Compound & Space group & Case & Theory & Remark & Density of states within about 0.2 eV of the Fermi level [states/eV per atom] \\
\hline
(100) tetragonal CaY$_2$As$_2$ surface & #127 & t$_{film}$ = 11.6 Å & vdW-DF-cx & - & 0.494 \\
ZnAl$_3$ & - & slab model of the (110) surface, roughly 8 Å in thickness, a {100} face of the cubic parent, outermost aluminum substituted with gallium & PBEsol & - & 0.467 \\
(110) tetragonal Ti$_5$Te$_4$ surface & #87 & t$_{film}$ = 7.1 Å & HISS & - & 0.407 \\
(010) triclinic Pd$_5$Au$_4$Ag$_2$ surface & #2 & t$_{film}$ = 14.5 Å & HSE06 & - & 0.270 \\
LaNiSi$_2$ & - & slab model of the (11$\bar{2}$0) surface, film thickness ~8 Å, plane indexed on the ordered lattice & r2SCAN & - & 0.381 \\
CaBi & - & slab model of the (10$\bar{1}$0) surface, thickness ≈ 13 Å & r2SCAN & doubtful & 0.227 \\
tetragonal BaMgAg & #139 & - & LDA & - & 0.747 \\
(001) orthorhombic NbAu$_2$ surface & #63 & t$_{film}$ = 12.0 Å & r²SCAN+SOC & - & 0.514 \\